Simulation summary

Sr₃Cr(BO₃)₃ (space group R-3, No. 148), at 300 K by r2SCAN+U => cutoff frequency for 50% of the phonon heat transport 60 cm⁻¹, cutoff frequency for 90% of the phonon heat transport 152 cm⁻¹
NaInO₂ (space group R-3m, No. 166), at 300 K by r²SCAN => cutoff frequency for 50% of the phonon heat transport 98 cm⁻¹, cutoff frequency for 90% of the phonon heat transport 192 cm⁻¹
rocksalt SrO (space group Fm-3m, No. 225), at 300 K by r²SCAN => cutoff frequency for 50% of the phonon heat transport 51 cm⁻¹, cutoff frequency for 90% of the phonon heat transport 158 cm⁻¹
RuGa₂ (space group Fddd, No. 70), at 600 K by r²SCAN => cutoff frequency for 50% of the phonon heat transport 82 cm⁻¹, cutoff frequency for 90% of the phonon heat transport 197 cm⁻¹
Sr₂SiTe₂Se₂ (space group P2₁/m, No. 11), at 300 K by r2SCAN+rVV10 => cutoff frequency for 50% of the phonon heat transport 36 cm⁻¹, cutoff frequency for 90% of the phonon heat transport 134 cm⁻¹
Sr₂Mn₃Sb₂O₂ (space group I4/mmm, No. 139), at 300 K by r²SCAN => cutoff frequency for 50% of the phonon heat transport 58 cm⁻¹, cutoff frequency for 90% of the phonon heat transport 189 cm⁻¹
ordered HgSn₀.₅Si₀.₅As₂ (space group I-4, No. 82), at 300 K by r2SCAN+rVV10 => cutoff frequency for 50% of the phonon heat transport 32 cm⁻¹, cutoff frequency for 90% of the phonon heat transport 91 cm⁻¹
Cs2CeBr4Cl2 (space group C2/m), at 300 K by r2SCAN+rVV10 => cutoff frequency for 50% of the phonon heat transport 27 cm⁻¹, cutoff frequency for 90% of the phonon heat transport 199 cm⁻¹
CrSnO4 (space group C2/m), at 600 K by r2SCAN+U => cutoff frequency for 50% of the phonon heat transport 112 cm⁻¹, cutoff frequency for 90% of the phonon heat transport 292 cm⁻¹
Zn₃BeSe₄ (space group I-42m, No. 121), at 600 K by r²SCAN => cutoff frequency for 50% of the phonon heat transport 47 cm⁻¹, cutoff frequency for 90% of the phonon heat transport 93 cm⁻¹
Nb2Ru3Ge2 (space group R3m), at 600 K by r²SCAN => cutoff frequency for 50% of the phonon heat transport 99 cm⁻¹, cutoff frequency for 90% of the phonon heat transport 202 cm⁻¹
AlCrMoO₆ (space group P4₂nm, No. 102), at 300 K by r2SCAN+U => cutoff frequency for 50% of the phonon heat transport 99 cm⁻¹, cutoff frequency for 90% of the phonon heat transport 248 cm⁻¹